DFT results

According to transition-state theory on rev-vdW-DF2//r²SCAN+rVV10, C6H6 adsorbed on amorphous Al₂O₃ film surface with an areal OH density of 7.2/nm² (1.11 nm² cell, gas at 10 Pa) (remark: not checked against measurements; includes a surface proton's move; one patch of a glass that a learned potential made; the slab has a lower form) has a common logarithm of the fraction of sites occupied by the intact molecule at equilibrium at 250 °C, disregarding reactions of -6.4.
At the one-shot HSE06 on r²SCAN+rVV10 orbitals and geometries level, a free-standing (011) film of 8 cation layers cut from monoclinic (P21/c) HfO2 (1×2 cell, bare) (remark: not checked against measurements) shows a surface energy (mean of both faces) of 1.61 J/m² and a relative energy with the bulk monoclinic (P21/c) phase set to zero of 469.4 meV per cation.
At the a collision-limit estimate on PBE0-D3(BJ) level, the gas-phase reaction NbF5(py) → NbF5 + pyridine (py: pyridine) (remark: not checked against measurements) shows a maximum possible log10 k∞ at 200 °C, k∞ in s⁻¹ of 5.2, a maximum possible log10 k∞ at 300 °C, k∞ in s⁻¹ of 7.5 and a maximum possible log10 k∞ at 400 °C, k∞ in s⁻¹ of 9.1.
At the r²SCAN-D4//ωB97X-D3(BJ) level, the gas-phase dissociation ZnMe2(NHMe2) → ZnMe2 + HNMe2 (remark: not checked against measurements) shows a bond cleavage energy at 0 K of 0.41 eV.
At the r²SCAN+rVV10 level, the reaction HfCp2Cl2 → Hf(C5H5)2Cl* + Cl* (HfCp2Cl2 = dichlorobis(cyclopentadienyl)hafnium) at a full inhibitor layer of (dimethylamino)trimethylsilane (bound by SiMe3(NMe2) → SiC5H14N* + ½ H2; 2.0 per nm²) on bare W(110) (1.48 nm² cell) (remark: its electronic state is in doubt; the inhibitors move aside, over an unknown barrier) shows a Bader charge of the reacting W atom at the transition state of -0.03 e, a Bader charge of the reacting Hf atom at the transition state of 1.96 e and a Bader charge of the reacting Cl atom at the transition state of -0.73 e.
According to LAK on r²SCAN geometries, an O atom (neighbours Ga at 1.91 Å (which has 4 O), Zn at 2.00 Å (4 O), In at 2.16 Å (4 O), Zn at 2.22 Å (4 O); 3.09 Å from the defect) at an O vacancy holding one H (charge 0; as H on metal; the missing O was bonded to 2 In and 1 Ga; nearest metals In at 1.7 Å, In at 2.0 Å, Ga at 2.2 Å, Zn at 3.4 Å and Zn at 3.5 Å) in amorphous In-Ga-Zn-O (In:Ga:Zn = 1:3:2) (remark: a learned potential made the glass; this form is never the stable one in HSE06) has a s contribution to the local spin moment in the PAW sphere of 0.005 electrons and a p-projected spin density integrated over the atomic PAW sphere of 0.031 electrons.
According to transition-state theory on optB88-vdW//r²SCAN+rVV10 (no better than guessing on published processes), the initial uptake of PCl3 with no inhibitor on clean Si(100)-p(2×2) with buckled dimers vs. amorphous HfO₂ with 6.7 OH/nm² (precursor at 10 Pa) (remark: r2SCAN+rVV10 missed its lab check on sticking probabilities; first steps on ideal surfaces, not a film's selectivity; one patch of a glass that a learned potential made; this approach missed its lab check on selectivity; uptake on bare Si may be too high) has a log₁₀ of the uptake rate on bare Si relative to that on HfO₂ (T = 600 °C) of 3.9.
At the r²SCAN+rVV10 with PBEsol's Born charges and ε∞ level, the 4-formula-unit SrTiO₃ perovskite supercell with 3 Ba substituted for Sr (lowest arrangement found, (110) film at -2% biaxial strain, space group Pmm2, pseudocubic axes a ≤ b, single domain at 0 K and fixed strain) (remark: this method missed its lab check; for one orientation of the dopants; the cell is polar, so this may be a frozen ferroelectric's response; omits the quantum motion that keeps real SrTiO3 non-polar) shows a ⟨εs⟩ of 91.6, a total (electronic + ionic) out-of-plane dielectric constant of 47.0, a static relative permittivity along the a axis of 54.6, a static permittivity εb of 54.6 and a c-axis static κ of 166.
At the RPBE//rev-vdW-DF2 level, TiBr₂* + H* → TiBr* + HBr* on the Si-terminated C49-TiSi₂(021) surface (lattice parameters a < c < b) (remark: this method puts whole depositions too far uphill) shows a reaction energy E_rxn, non-interacting separate adsorbates of 1.07 eV.
At the RPBE on rescaled r²SCAN geometries level, the Mg-O pair (Mg on Al's site and interstitial O) in cubic aluminum (Al) (space group Fm-3m) (108-site supercell) (remark: not checked against measurements; takes r2SCAN's k-mesh correction, which is too large for this functional; only an order of magnitude, with no vibrational entropy) shows a log₁₀ K_pair at 100 °C (dilute-limit equilibrium ratio of pair concentration to the product of isolated-solute concentrations, all per host atom) of 3.5 and a log₁₀ K_pair at 400 °C (dilute-limit equilibrium ratio of pair concentration to the product of isolated-solute concentrations, all per host atom) of 2.3.
According to harmonic transition-state theory on RPBE//rev-vdW-DF2, AlH(N(CH₃)₃)(ads) → AlH(ads) + N(CH₃)₃(ads) on CoAl(110) (Al/Co-terminated) (remark: further bonds break past the saddle) has a log10 kf(200 °C) in s⁻¹ of 3.0, a log10 kf(300 °C) in s⁻¹ of 5.1, a log10 kf(400 °C) in s⁻¹ of 6.5 and a log10 of the reverse rate constant in s⁻¹ at 300 °C, per site at unit coverages of 10.5.
According to ωB97X-D3(BJ), the gas-phase oxidative addition Ir(acac)(cod) + HI → IrH(acac)(cod)I (acac: acetylacetonate, cod: 1,5-cyclooctadiene) has a molar reaction entropy ΔrS at T = 298 K and p = 1 bar of -155.7 J/(mol K) and a ΔZPE_rxn of 16.6 kJ/mol.
At the PBE0-D3(BJ) level, gaseous TiMe(NMe2)3 shows a dipole moment of the molecule, μ of 1.37 D, a HOMO energy, E_HOMO of -6.16 eV, a calculated HOMO-LUMO energy gap of 5.76 eV, a ZPVE of 733.6 kJ/mol, a molar entropy under standard conditions of pressure, 298 K of 555 J/(mol K) and a harmonic frequency of the strongest IR band of 2973 cm^-1.
According to r²SCAN+rVV10 with PBEsol's Born charges and ε∞, (La, Al) co-substituted perovskite SrTiO₃ (1 La on Sr sites and 1 Al on Ti sites per 4 formula units) (lowest arrangement found, (001) film clamped to the lattice of SrRuO3, space group P1, pseudocubic axes a ≤ b, single domain at 0 K and fixed strain) (remark: this method missed its lab check; for one orientation of the dopants; the cell is polar, so this may be a frozen ferroelectric's response; r2SCAN+rVV10 missed a lab check of how strain shifts anatase's soft mode; omits the quantum motion that keeps real SrTiO3 non-polar) has an induced OOP polarization at 1 MV/cm (dielectrically softer sense) of 4.92 μC cm⁻² and a capacitive energy density at 1 MV/cm (E ⊥ film plane, softer bias direction) of 2.46 J/cm³.
At the transition-state theory on HSE06-D3(BJ)//r²SCAN+rVV10 level, the reaction N-H* + MoCl5 → N-MoCl4* + HCl at a full inhibitor layer of 1,2-ethanedithiol (bound by ethanedithiol + NH2* → C2H5S2* + NH3; 3.4 per nm²) on amorphous Si3N4 with 4.3 NH2 and 4.3 NH per nm² (1.16 nm² cell, gas at 10 Pa) (remark: not checked against measurements; its edge-sharing tetrahedra may be unusually reactive; one patch of a glass that a learned potential made; the reference layer relaxed to a lower form; the slab has a lower form; with estimated vibrations) shows a log10 of the net rate per site in s⁻¹ at 250 °C, ignoring competing reactions of -13.0, a log10 of the net rate per site in s⁻¹ at 400 °C, ignoring competing reactions of -10.6 and a log10 of the net rate per site in s⁻¹ at 550 °C, ignoring competing reactions of -9.0.
At the transition-state theory on rev-vdW-DF2//r²SCAN+rVV10 level, the etch step *CuCl + *Cl → CuCl2(g) (the Cu is an adatom, and takes Cl from the terrace) on Cu(100) with 1.0×10¹⁴ cm⁻² Cl adsorbed on the terrace (1.01 nm² cell) (remark: not checked against measurements; a higher saddle may lie on the way; the products lie above the transition state) shows a log10 of the rate constant for crossing the barrier (in s⁻¹) at 25 °C of 10.0, a log10 of the rate constant for crossing the barrier (in s⁻¹) at 250 °C of 11.2 and a log10 of the rate constant for crossing the barrier (in s⁻¹) at 600 °C of 11.8.